DFT results

- amorphous ternary oxide containing gallium and zinc in a mole ratio of 5 to 1, Ga atom (bonded to 5 O at 1.84 to 2.03 Å), pristine structure from quench run 4: r2SCAN with semicore states (remark: such values missed their lab check; a learned potential made the glass) ⁷¹Ga NMR quadrupolar coupling parameter C_Q -8.4 MHz